First-principles data

| compound | space group | method | remark | result |
|---|---|---|---|---|
| RbPbIrH6 | P3m1, No. 156 | MN15-L | - | calculated Eg 2.39 eV |
| WAl2 | Cmcm | PBEsol | doubtful | orientation-averaged ρλ product 32.97 10⁻¹⁶ Ω m² |